{"compound": "wurtzite Zn0.67Mg0.33O:Sc with 8.33% cation-site substitution and 4.17% of cation sites vacant for charge compensation", "system": "stress-free, one quasi-random Zn26Mg16Sc4O48 cell", "method": "HSE06", "remark": "this method missed its lab check", "calculated E_gap (counting any defect levels) [eV]": 3.18}
{"compound": "F diffusion along the coincidence interface of Rh(111) with Si-terminated 3C-SiC(111)", "system": "matched at 4:3 surface cells, rotated by 30°, SiC strained by 0.7% and 0.7%", "method": "r2SCAN", "remark": "this method missed its lab check; an idealized interface", "E_seg relative to the most stable bulk Rh site (negative = bound) [eV]": -2.29}
{"compound": "OH-terminated α-cristobalite SiO2(101) with 4.9 OH nm⁻² as single silanols", "system": "reaction O-H* + O-AlMe2* → (O)2AlMe* + CH4 (later ligand exchange; following O-H* + AlMe3 → O-AlMe2* + CH4; the grafted Al is bonded to one O and one OH of the surface), 1.63 nm² cell", "method": "r2SCAN+rVV10", "remark": "not checked against measurements", "energy of the separated products relative to the initial state [eV]": -0.67, "reaction energy to the separated products, at the best site found [eV]": -0.82, "ΔE to the adsorbed products (before desorption) [eV]": -0.90, "energy required to desorb the gaseous product [eV]": 0.23}
{"compound": "S/Nb(110) with 1.1 S atoms nm⁻² adsorbed on the originally clean surface", "system": "reaction S(g) → S(surface), 0.92 nm² cell", "method": "rev-vdW-DF2//r2SCAN+rVV10", "remark": "r2SCAN+rVV10 missed its lab check", "average reaction energy from zero to this coverage [eV]": -6.61}